DFT results

Ge3Sb2O9 (P6_3/m), (0001)-oriented surface; DFT-r2SCAN; specific surface energy: 0.22 J/m²
Zr24RuW7N48 (Cm), (110) surface; DFT-r2SCAN (remark: perhaps lowered by a distortion); specific surface energy: 1.98 J/m²
CuAu2NbSe4 (P-42m), (001)-oriented surface; r2SCAN+rVV10; specific surface energy: 0.54 J/m²
LaIr2Ga2 (P4/nmm), (001)-oriented surface; DFT-r2SCAN; specific surface energy: 1.59 J/m²
Sr2MgSbO5F (Pc), (011)-oriented surface; DFT-r2SCAN; specific surface energy: 1.15 J/m²
Li6InSn8Br24 (C2), (110)-oriented surface; DFT-r2SCAN; specific surface energy: 0.07 J/m²
AlWO3(OH)3 (P6_3), (11-20)-oriented surface; r2SCAN+rVV10; specific surface energy: 0.85 J/m²
LaBiO2Te (I4mm), (100)-oriented surface; r2SCAN+rVV10; specific surface energy: 0.99 J/m²
Si5C5H2 (P3m1), (01-13)-oriented surface; r2SCAN+rVV10 (remark: may be polar); specific surface energy: 2.45 J/m²
Nb2WC3 (P-62m), (10-10)-oriented surface; DFT-r2SCAN; specific surface energy: 2.68 J/m²
Sr6Ca3Sn7Se16 (Pm-3n), (210)-oriented surface; r2SCAN+rVV10; specific surface energy: 0.57 J/m²
LiNi3Sn2 (Pnnm), (211)-oriented surface, spin-restricted; DFT-r2SCAN; specific surface energy: 1.12 J/m²
PtZn3 (Cm), (100) surface; DFT-r2SCAN; specific surface energy: 1.28 J/m²
Ca2SnTe3 (P-3m1), (01-13) surface; r2SCAN+rVV10; specific surface energy: 0.42 J/m²
Zn2BeS3 (Cc), (31-1)-oriented surface; r2SCAN+rVV10; specific surface energy: 0.67 J/m²
HfNb3O6 (R-3), (10-11)-oriented surface; DFT-r2SCAN; specific surface energy: 1.04 J/m²
gasparite-(La) (LaAsO4), (120)-oriented surface; DFT-r2SCAN; specific surface energy: 0.72 J/m²
HfZrFe4Si2 (P4/mmm), (112) surface, no spin; DFT-PBEsol; specific surface energy: 2.44 J/m²
CaYGaGeO6 (P21), (11-2) surface; r2SCAN+rVV10; specific surface energy: 1.68 J/m²
La2InGe2 (P4/mbm), (110)-oriented surface; DFT-r2SCAN; specific surface energy: 0.87 J/m²
Tl3ZnCl5 (I4/mcm), (112)-oriented surface; r2SCAN+rVV10; specific surface energy: 0.28 J/m²
Cs2AuSi (I-42m), (100) surface; DFT-r2SCAN; specific surface energy: 0.11 J/m²
CaBi2O4 (C2/c), (110)-oriented surface; DFT-r2SCAN; specific surface energy: 0.31 J/m²
CuInTiS3 (Cmcm), (041) surface; r2SCAN+rVV10; specific surface energy: 0.47 J/m²